Calculated properties

kotulskite (palladium monotelluride) (space group No. 194), +0.75% biaxial strain in the (0001) plane by DFT (PBEsol) → resistivity times mean free path, ρλ (in the basal plane) 11.49 10⁻¹⁶ Ω m², resistivity times mean free path, ρλ (along c) 6.779 10⁻¹⁶ Ω m², energy relative to the unstrained cell 1.302 meV/atom, mean in-plane stress, positive in tension 1.358 GPa
CuAl (space group No. 187) by r2SCAN meta-GGA → resistivity times mean free path, ρλ (in the basal plane) 14.45 10⁻¹⁶ Ω m², resistivity times mean free path, ρλ (along c) 13.04 10⁻¹⁶ Ω m²